First-principles data

* NbSSe (space group P-3m1, no. 164): PBEsol (remark: doubtful) near-Fermi-level density of states (DOS, window half-width ≈ 0.4 eV) 0.704 states/eV per atom
* PbPt2O4 (space group P-1, no. 2): PBE (remark: doubtful) near-Fermi-level density of states (DOS, window half-width ≈ 0.4 eV) 0.301 states/eV per atom
* ZrTiAs2 (space group P-6m2): PBEsol near-Fermi-level density of states (DOS, window half-width ≈ 0.4 eV) 0.419 states/eV per atom
* Si3C2Ge (space group Imm2, no. 44): PBE+D3(BJ) near-Fermi-level density of states (DOS, window half-width ≈ 0.4 eV) 0.127 states/eV per atom
* β-iron monoboride (space group Pnma, no. 62), cobalt on the iron site (Co_Fe), 6.25% Co substitution: PBE near-Fermi-level density of states (DOS, window half-width ≈ 0.4 eV) 0.767 states/eV per atom, spin polarization around the Fermi energy -61.60 %, net spin magnetic moment per cell 17.43 μ_B, highest spin magnetic moment among all atomic sites 1.370 μ_B
* NbTa2Ge6 (space group C222, no. 21), tungsten on the tantalum site (W_Ta), substitution level 1/8: r2SCAN near-Fermi-level density of states (DOS, window half-width ≈ 0.4 eV) 0.314 states/eV per atom
* FeLiP (space group P4/nmm, no. 129), antimony on the phosphorus site (Sb_P), substitution level 1/8: SCAN (remark: doubtful) near-Fermi-level density of states (DOS, window half-width ≈ 0.4 eV) 0.480 states/eV per atom
* MgCuIn4S8 (space group F-43m): PBEsol (remark: doubtful) near-Fermi-level density of states (DOS, window half-width ≈ 0.4 eV) 0.315 states/eV per atom
* Zn2CaAsSb (space group P3m1, no. 156), neutral zinc vacancy (V_Zn) (4-fold site), cell size N_atoms = 30: r2SCAN near-Fermi-level density of states (DOS, window half-width ≈ 0.4 eV) 0.162 states/eV per atom
* Nb2TiHf2C2N3 (space group Imm2, no. 44): r2SCAN near-Fermi-level density of states (DOS, window half-width ≈ 0.4 eV) 0.384 states/eV per atom, alloy formation enthalpy from the Imm2 parent compounds Ti3Nb2C2N3 and Hf3Nb2C2N3 5.098 meV per atom
* Bi2Fe2Rb (space group I4/mmm, no. 139): r2SCAN near-Fermi-level density of states (DOS, window half-width ≈ 0.4 eV) 0.450 states/eV per atom, spin polarization around the Fermi energy -22.65 %, highest spin magnetic moment among all atomic sites 2.711 μ_B
* MnP-type palladium monosilicide, neutral silicon vacancy (V_Si), cell size N_atoms = 32: PBE near-Fermi-level density of states (DOS, window half-width ≈ 0.4 eV) 0.266 states/eV per atom